Computed values

According to DFT-r2SCAN, an O atom (bonded to 4 In at 2.09 to 2.25 Å) in a-In2O3 (melt-quench model no. 6, without defects) (remark: such values missed their lab check; a learned potential made the glass) has a ¹⁷O quadrupolar coupling constant C_Q of -1.87 MHz and an asymmetry parameter η of the electric field gradient tensor of 0.37.

At the r2SCAN+rVV10 level, the etch step (*Ge)GeH3 + HF(g) + H2O(g) → *GeH + GeH3F(g) + H2O(g) (HF breaking the last Ge-Ge back bond, with H2O as the proton's relay) on H-terminated Ge(111) (one H per surface Ge atom) (cell area 1.25 nm²) (remark: this method missed its lab check on barriers) shows a ΔE‡ relative to the adsorbed reactants of 1.58 eV, a relative TS energy (separated reactants = 0) of 0.84 eV and a reverse barrier height measured from the adsorbed product state of 1.23 eV.

At the r2SCAN ΔSCF on r2SCAN+rVV10 geometries level, a C atom (in a molecule with no bond to the surface; bonded to 3 H and O) of intact adsorbed SiMe3(OMe) on hydroxylated (0001) surface of α-Al2O3 with a bridging OH density of 15.3 nm⁻² (adsorption density 0.73 nm⁻²) (remark: not checked against measurements) shows a C 1s binding energy shift with respect to C bonded to 3 H and O in gaseous methoxytrimethylsilane of -0.96 eV, an initial-state part of the C 1s shift (relative to C bonded to 3 H and O in gaseous SiMe3(OMe)) of -0.04 eV and a final-state (screening) part of the C 1s shift (relative to C bonded to 3 H and O in gaseous SiMe3(OMe)) of -0.92 eV.

At the r2SCAN+rVV10 level, the etch step (*Si)(*SiH)2Si• + FNO(g) → (*Si)(*SiH)2SiF + NO(g) (the dangling bond taking F from FNO) on Si(110), with one H on each top Si atom (1.25 nm² cell) (remark: this method missed its lab check on barriers; other bonds change too; semilocal DFT tends to lower or remove radicals' barriers) shows a relative TS energy (separated reactants = 0) of -1.17 eV.

At the r2SCAN on HSE06 geometries level, a C_O-Li_i pair in m-HfO2 (charge 0, spin 1/2, on the O site with 4 Hf at a mean 2.20 Å, about C1 symmetry, nucleus: O with 3 Hf at 2.07 to 2.17 Å and 1 Li at 2.08 Å, 2.79 Å from the atom with the most spin) shows a ¹⁷O quadrupolar coupling constant CQ of 1.10 MHz and a Voronoi atomic spin population ρ of 0.021 electrons.

According to r2SCAN on r2SCAN+rVV10 geometries, a Nb atom (in Cl3Nb; bonded to 3 Cl, and to 2 O of the surface) of the adsorbed product of the step O-H* + O-NbCl4* → (O)2NbCl3* + HCl (earlier: NbCl5 binds at O-H and loses Cl as HCl) on a-SiO2 with OH coverage of 4.1 nm⁻² (adsorption density 0.69 nm⁻²) (remark: one small patch, and a learned potential made the glass; the surface is metastable, as it has a lower form; the product may have lower forms) has a Bader atomic charge q(Nb) in the electronic ground state of 2.60 e.

According to DFT-r2SCAN, S_i in WSi2 (tungsten silicide) (#139) (energetically preferred site, S with 6 Si and 2 W neighbors) has a QTAIM atomic charge q(S) of -1.66 e and a Bader atomic volume of sulfur of 14.5 Å3.

According to r2SCAN+rVV10, Ti(NMe2)4 adsorbed on fluorinated rutile TiO2(110), with 5.2 terminal F and 5.2 bridging F per nm² (molecularly adsorbed at 0.87 per nm²) (remark: the gap nearly closes, so it's sensitive to the cell and method; the surface is metastable, as it has a lower form; at best metastable, as a reacted form is lower in r2SCAN+rVV10) has an E_def(surface) of 0.91 eV, a deformation energy of the adsorbate of 1.63 eV, an interaction energy of adsorbate and substrate frozen in their adsorbed geometries of -4.27 eV and a non-local van der Waals contribution to the adsorption energy of -0.74 eV.

At the PBEsol on HSE06 geometries level, a Ga dangling bond (backed by three N) with added F (charge 0; at the interface at the Ga face (0001) of GaN; nearest its centre are F at 0.9 Å, Ga at 0.9 Å and N at 2.3 Å) in a stack of GaN with SiO2 films on its polar faces (remark: atoms' shifts narrowly missed their lab check; one small model of the interface) shows an initial-state contribution to the defect-induced Ga 2p binding-energy shift of an atom 0.9 Å from the defect's center of -0.07 eV, an initial-state contribution to the defect-induced N 1s binding-energy shift of an atom 2.3 Å from the defect's center of 0.08 eV, an initial-state ΔBE(N 1s) due to the defect (avg. of 2 atoms, 2.4 Å from defect center) of 0.11 eV, an initial-state contribution to the defect-induced O 1s binding-energy shift of an atom 2.9 Å from the defect's center of -0.04 eV, an initial-state ΔBE(Ga 2p) due to the defect (avg. of 2 atoms, 3.1 Å from defect center) of 0.01 eV and a defect-induced O 1s core-level binding energy shift (initial-state approximation, single atom at 3.1 Å from the defect centre, lower-valued of 2 groups there) of -0.21 eV.

According to DFT-HSE06, B on Si's site next to Ge on Si's site in β-Si3N4 (P63/m) (in its lowest form at each charge) (remark: not checked against measurements) has a relaxation volume in charge state -1 with the Fermi level at the valence band maximum of -3.1 Å3, a relaxation volume in charge state -1 with the Fermi level at the conduction band minimum of -5.3 Å3, a slope of defect formation energy vs. (001) biaxial tensile strain, charge state -1, Fermi level at VBM of 85 meV/%, a rate of change of the formation energy with uniaxial-stress tensile strain along [100], q = -1, Fermi energy at the valence band edge, lowest value over orientations of 19 meV/% and an upper limit over orientations of the formation energy vs. tensile strain slope, uniaxial stress along [100], charge -1, Fermi energy at the valence band edge of 32 meV/%.

According to DFT-r2SCAN, InAs (indium arsenide) (#216) (compressed along the [100] axis, cell otherwise free to relax) has a compressive load per unit instantaneous area at 0.8% axial shortening of 0.40 GPa, a compressive load per unit instantaneous area at 2% axial shortening of 0.97 GPa, a compressive load per unit instantaneous area at 4% axial shortening of 1.83 GPa, a compressive load per unit instantaneous area at 6% axial shortening of 2.60 GPa, a compressive load per unit instantaneous area at 8% axial shortening of 3.26 GPa and a compressive load per unit instantaneous area at 10% axial shortening of 3.83 GPa.

According to r2SCAN+rVV10, atomic N adsorbed on graphite(0001) (coverage 0.77 per nm²) has a shortest adsorbate–surface N–C distance of 1.46 angstrom.

According to DD-r2SCAN, an Al_Zr-C_O pair in monoclinic ZrO2 (#14) (global-minimum configuration found for each charge state) (remark: the supercell may bias an open shell's anisotropy; not checked against measurements) has a min eig(Pij), elastic dipole tensor, q = +2, EF − E_VBM = 0 (positive for expansion) of -4.0 eV, a middle eigenvalue of the elastic dipole tensor, charge state +2, EF at the valence band maximum (positive for lattice expansion) of -0.1 eV and a largest elastic dipole eigenvalue at charge +2, Fermi energy at the valence-band maximum (positive if the lattice expands) of 7.7 eV.

According to optB88-vdW//rev-vdW-DF2, molybdenum adatom on Si-terminated Mo3Si(110) bearing 17.7 preadsorbed Si atoms per square nanometre (supercell area of 1.35 nm²) (remark: the same calculation in rev-vdW-DF2 missed its lab check on clean surfaces; the surface itself rearranges; an adsorbed state may be short-lived; the search may have missed a lower arrangement of the layer) has a formation energy relative to the Mo bulk phase of 0.59 eV and an adsorption energy penalty vs. the clean surface (positive = weaker binding) of -0.60 eV.

At the rev-vdW-DF2 level, SiH3 adsorbed on Rh(211) precovered with 1.7 hfac per nm² (1.78 nm² cell, hfac: hexafluoroacetylacetonate) (remark: an adsorbed state may be short-lived; the layer has a lower arrangement that the search missed; the search may have missed a lower arrangement of the layer) shows a net Bader charge of the adsorbate of 0.70 e, an adsorption-induced work function change of -0.06 eV and a maximum harmonic vibrational wavenumber of the adsorbate of 2167 1/cm.

According to PBE0-D3(BJ)//ωB97X-D3(BJ), gaseous Co(Me-amd)(C2H5) (Me-amd: N,N'-dimethylacetamidinate) (remark: a ground state's spin is unsure) has a doublet-minus-quartet energy of 30.5 kJ mol⁻¹.

According to r2SCAN+rVV10 on rev-vdW-DF2 geometries, an ordered monolayer of the phosphonic acid C11H25O3P (R-PO(OH)2 → RPO3H* + ½ H2, R = undecyl) on clean Ir(111) (3.93 × 10¹⁴ molecules/cm², 1 per cell) (remark: not checked against measurements; a thicker slab probably binds a little more strongly) has a SAM formation energy per molecule vs the unfunctionalized surface and gas-phase precursor (negative if exothermic) of -2.35 eV.

According to RPBE on r2SCAN+rVV10 geometries, a parallel-plate capacitor of wurtzite-type ZnO(0001) with both Mo(110) plates grounded (8 cation planes, bcc Mo electrodes strained to the film, single domain) (remark: the same calculation in HSE06 missed its lab check; an interface reacted; carriers spilled into the film in r2SCAN+rVV10, so barriers and fields reflect a pinned band edge, not the interface) has an electron Schottky barrier height with polarization pointing away from the interface of -0.73 eV, a Schottky barrier for electrons ΦBn (P toward the contact) of -0.67 eV, a p-type Schottky barrier with polarisation pointing away from the interface of 1.64 eV and an EF − EV at the interface that the polarisation points towards of 1.58 eV.

At the ωB97M-V/SMD//B3LYP-D4 level, Si-H bond cleavage in SiH(SiH3)F-H (Si cluster model) by aqueous F⁻ (3 additional explicit water molecules, 1 M etchant, associative mechanism) (remark: this method missed its lab check) shows a ΔG of the reactant complex vs. separated reactants (25 °C) of 25.4 kJ mol⁻¹, a ΔG(INT) vs. separated reactants (adduct, 25 °C) of -1.0 kJ mol⁻¹, a G_rel of the second TS (Si–H bond rupture with H transfer, 25 °C, zero at the isolated reactants) of 91.0 kJ mol⁻¹ and a Gibbs free energy of the product complex relative to the separated reactants at 25 °C of -79.3 kJ mol⁻¹.

According to RPBE//r2SCAN+rVV10, the reaction O-H* + Zr(NEtMe)4 → O-Zr(NEtMe)3* + HNEtMe (first ligand exchange) on hydroxylated hexagonal La2O3(0001) at a coverage of 10.0 OH per nm² (1.20 nm² supercell) (remark: r2SCAN+rVV10 missed its lab check on barriers; crowded by its periodic images) has a forward reaction barrier from the adsorbed state of 0.38 eV, a saddle-point energy relative to the separated reactants of 1.58 eV and an activation energy of the reverse reaction starting from the adsorbed products of 0.45 eV.

According to HSE06 ΔSCF on r2SCAN+rVV10 geometries, a Cl atom (in Cl3Ti; bonded to Ti, and to 2 Y of the surface; one of 2 alike) of the adsorbed product of the step O-H* + TiCl4 → O-TiCl3* + HCl on hydroxylated cubic bixbyite Y2O3(111) (3.1 bridging OH/nm²) (adsorption density 0.52 nm⁻²) (remark: not checked against measurements; the product may have lower forms) has a Cl 2p3/2 core-electron binding energy shift (ΔCEBE) relative to Cl bound to Ti in an isolated TiCl4 molecule of -3.35 eV.

According to DFT-r2SCAN, W occupying Si sites at the coincidence-lattice interface of tetragonal MoSi2(110) against Ti-terminated TiN(111) (interfacial solute density of one atom per 0.71 nm², 4:9 surface cells in coincidence at 0.1°, TiN side strained by 0.9% and 0.6%) (remark: this method missed its lab check; an idealized interface, with no sites tried inside the TiN; the conductor would break within itself first) has a Rice-Wang change in cleavage work per impurity atom (negative when embrittling), impurity left on the MoSi2 side of the cleaved interface of -0.74 eV and a change in work of separation per unit area, solute on the MoSi2 fracture surface of -0.17 J/m2.

According to DFT-r2SCAN, an O atom (bonded to 2 Ga and 1 Zn; 3.73 Å from the defect) at an O vacancy holding one H (charge +1; as H on metal; the missing O was bonded to 2 Ga and 1 Zn; nearest metals Ga at 2.1 Å, Zn at 2.4 Å, Ga at 2.5 Å, Ga at 2.6 Å and Zn at 3.2 Å) in amorphous oxide of Ga and Zn in the atomic ratio 2:1 (remark: such values missed their lab check; a learned potential made the glass) has a ¹⁷O quadrupolar coupling constant C_Q of 3.67 MHz and an asymmetry parameter η of the electric field gradient tensor of 0.74.

At the DFT-r2SCAN level, an O atom (bonded to 1 In, 1 Ga and 1 Zn; 3.69 Å from the defect) at interstitial H (charge +1; as a hydroxyl; nearest metals Zn at 2.4 Å, Zn at 2.6 Å, Zn at 2.8 Å, Ga at 2.9 Å and In at 3.0 Å) in non-crystalline In–Ga–Zn oxide with [In]:[Ga]:[Zn] = 1:1:2 (remark: such values missed their lab check; a learned potential made the glass; includes a lasting rearrangement of the glass) shows a ¹⁷O quadrupolar coupling constant C_Q of 5.37 MHz and an asymmetry parameter η of the electric field gradient tensor of 0.49.

At the r2SCAN molecular dynamics level, the recoil ejection of NH3 from the surface of (100) surface of TiN, initially bare, with 22.4 hydrogen atoms added per square nanometer (NH3 with 1 N-Ti bond to the surface given a translational kick straight out along the normal, its N starting 0.64 Å under the highest atom, in a 0.71 nm² cell at 0 K) (remark: not checked against measurements; may be off, as the trajectory didn't conserve energy well) shows an estimated residual outward kinetic energy of NH3 after escape, for a recoil energy of 1.163 eV of 0.01 eV.

At the r2SCAN+rVV10//rev-vdW-DF2 level, the solid phase of Os3(CO)9Se2 (molecular solid, space group: P-1, formula units per primitive cell: 2) (remark: the same calculation in rev-vdW-DF2 missed its lab check on differences between like compounds; melting and decomposition are ignored) shows a log₁₀(P_sat/Pa) at 25 °C of -4.3, a log₁₀(P_sat/Pa) at 50 °C of -2.6, a log₁₀(P_sat/Pa) at 100 °C of 0.2, a log₁₀(P_sat/Pa) at 150 °C of 2.3 and a solid–vapour equilibrium temperature at 1 Torr of 417 K.

At the r2SCAN on HSE06 geometries level, an Al_Hf-Ti_Hf pair in ordered Hf0.5Zr0.5O2 (#7) (polar orthorhombic phase, Hf and Zr in alternate (001) planes, charge -2, spin 1/2, about C1 symmetry, nucleus: Hf with 7 O at 2.01 to 2.32 Å, 3.77 Å from the atom with the most spin) shows a Voronoi atomic spin population ρ of 0.002 electrons.

According to HSE06 on r2SCAN geometries, an O atom (bonded to 1 In, 1 Ga and 1 Zn; 3.93 Å from the defect) at interstitial H (charge -1; as a hydroxyl; nearest metals Ga at 2.4 Å, Zn at 2.5 Å, In at 2.6 Å, In at 2.8 Å and In at 2.9 Å) in amorphous In-Ga-Zn oxide (In:Ga:Zn = 3:1:1) (remark: such values missed their lab check; a learned potential made the glass; it may ionize in a larger cell; metals trap two of the electrons, and in HSE06 such forms are almost never as stable as charge +1; includes a lasting rearrangement of the glass) has a ¹⁷O quadrupolar coupling constant C_Q of -3.94 MHz.

According to r2SCAN+rVV10//rev-vdW-DF2, the reaction Ru(Me-amd)2(CO)2* → Ru(CH3NC(CH3)NCH2)(Me-amd)(CO)2* + H* on Ru(0001) precovered with 5.0 O per nm² (1.59 nm² cell, Me-amd: N,N'-dimethylacetamidinate) (remark: the same calculation in rev-vdW-DF2 missed its lab check on clean surfaces' barriers) has a forward activation barrier from the adsorbed reactant of 0.49 eV, an Ea,app (from the gas-phase reactant) of -4.06 eV and a change in apparent activation energy relative to the clean surface, both measured from the gas phase of 1.01 eV.

According to harmonic transition-state theory on rev-vdW-DF2, CH3NH* dissociation to CH3* + NH* on Ni2Al3(10-11)-Al (remark: this method missed its lab check on barriers) has a log10 k_fwd (s⁻¹) at 200 °C of -8.3, a log10 k_fwd (s⁻¹) at 300 °C of -4.4, a log10 k_fwd (s⁻¹) at 400 °C of -1.6 and a lg(k_rev/s⁻¹) at 300 °C, site-normalised, unit coverages of -12.7.

At the DFT-PBEsol level, polar orthorhombic (Pca21) HfO2 with Sc on 12.5% of the cation sites and compensating vacancies on 3.12% of the O sites (polar-phase (001) in-plane lattice, ε∥ = -2%, this phase in its lowest-energy epitaxial orientation, single quasirandom Hf28Sc4O62 supercell) (remark: not checked against measurements) shows a smallest of the three pseudocubic lattice parameters of 4.927 angstrom, a middle pseudocubic lattice parameter of 5.098 angstrom and a long-axis lattice parameter of the pseudocubic cell of 5.230 angstrom.

At the DFT-HSE06 level, Au_Ge in alpha-quartz GeO2 (#152) (atoms exchanged with reservoirs of the pure elements) (remark: not converged with the cell's size; not checked against measurements) shows an E_f(q = +3, EF = E_VBM) of 4.63 eV and an E_f(q = +2, EF = E_VBM) of 5.55 eV.